Simulation summary

With r2SCAN+D3(BJ), we obtain for the (010) InBNP surface (Cm) (film 7.5 angstroms in thickness) a calculated band gap of 0.88 eV.

Calculations on substitutional Ge on the Au site in A15 V3Au (substitution level 1/8) with r2SCAN+SOC yield a density of states within about 0.4 eV of the Fermi level of 1.203 states/eV per atom.

Calculations on substitutional C on the B site in Sc2Rh5AlB2 (P4/mbm) (substitution level 1/8) with HSE06 hybrid DFT yield a calculated gap between filled and empty levels of 0.000 eV.

Calculations on the (11-20) CuGaTe2 surface (P3m1) (film 8.5 angstroms in thickness) with mBEEF (remark: doubtful: it includes the strain energy of another functional's geometry) yield a surface energy of 0.21 J/m2.

Calculations on a two-dimensional (2D) nanosheet of alpha-RuI3 (R-3) (thickness of 3 layers) with r2SCAN+rVV10+SOC yield a density of states within about 0.2 eV of the Fermi level of 1.002 states/eV per atom.

With LDA (VWN), we obtain for RhPtCu4 (P4/mmm) a calculated band gap of 0.00 eV.

Calculations on the (110) Sc4RuAg3 surface (P4/mmm) (film 9.2 angstroms in thickness) with HSE06 hybrid DFT (remark: doubtful: it includes the strain energy of another functional's geometry) yield a surface energy of 1.41 J/m2.

Calculations on Ta16V2N9 (Cm) (distant dopant pair) with BEEF-vdW (remark: doubtful: it includes the strain energy of another functional's geometry) yield an interaction energy of the pair (negative for attraction) of -0.043 eV.

Calculations on the (001) ordered Zr0.5Ti0.5O2 surface (P2_1) (film 10.2 angstroms in thickness) with SCAN yield an electron affinity of 1.26 eV.

With r2SCAN+rVV10, we obtain for a neutral Sc vacancy in Sc4TiAs5 (I4/m) (40-atom cell) a density of states within about 0.4 eV of the Fermi level of 0.223 states/eV per atom.

Calculations on the (101) Ti4TaAl5 surface (P4/mmm) (film 8.3 angstroms in thickness) with MS-PBEl yield a work function of 3.61 eV.

Calculations on a neutral vacant Sr site (site 1 of 2) in ordered Ba0.25Sr0.75S (P4/mmm) (calculated in a cell of 32 atoms) with RS-DDH yield a calculated gap between filled and empty levels of 0.000 eV, a net spin moment of the cell of 2 μB and a largest spin moment on one atom of 0.292 μB.

Calculations on ordered Sc0.1Ga0.1In0.6Al0.2N (C2) with HSE06 hybrid DFT yield a volume of 13.8 Å³/atom.

With PET-OMat-S (machine-learned potential), we obtain for the (001) CsHg2GaSe4 surface (I222) (film 13.7 angstroms in thickness) a surface energy of 0.07 J/m2.

With r2SCAN meta-GGA, we obtain for substitutional Ga on the Hg site in K2HgSiTe4 (I-42m) (substitution level 1/4) a lattice constant a of 8.618 Å, a lattice constant c of 7.170 Å, a mean distance from the doped site to its 4 nearest neighbours of 2.706 Å and a change in volume per atom of -1.377 %.

With r2SCAN meta-GGA, we obtain for a neutral Ag antisite on the Co site in Ti4CoAg (P4/mmm) (24-atom host supercell, chemical potentials taken from the elemental phases) a defect formation energy of 1.48 eV.

Calculations on BaAl2Se2Te2 (Cccm) with mBEEF yield a hole mass (harmonic mean over directions) of 0.740 m_e.

Calculations on substitutional N on the O site (site 2 of 4) in BaPbZr2O6 (Cm) (substitution level 1/24) with r2SCAN meta-GGA yield a net spin moment of the cell of 1 μB and a largest spin moment on one atom of 0.700 μB.

Calculations on Nb2WSi2 (P4/mbm) with HSE06 hybrid DFT yield a calculated band gap of 0.00 eV.

Calculations on a neutral vacant Te site in a sheet of InSiTe3 (calculated in a cell of 30 atoms) with HSEsol (remark: doubtful) yield an electron affinity of 4.20 eV.

With HSE06 hybrid DFT, we obtain for the (100) Cs2OsCl5Br surface (I4mm) (film 7.3 angstroms in thickness) a largest spin moment on one atom of 1.407 μB.

With DFT (PBEsol), we obtain for the (010) surface of Bi3InS6 (P21/m) (4.0 Å film) an electron affinity of 4.19 eV.

Calculations on substitutional Cr on the Al site (next to 8 Al and 4 Ti) in TiAl2 (I4_1/amd) (substitution level 1/16) with r2SCAN+rVV10 yield a substitution energy of 1.32 eV.

Calculations on substitutional P on the N site (next to 4 Hf and 2 Zr) in Hf2Zr2NbN5 (I4mm) (substitution level 1/25) with r2SCAN meta-GGA yield a density of states within about 0.4 eV of the Fermi level of 0.306 states/eV per atom.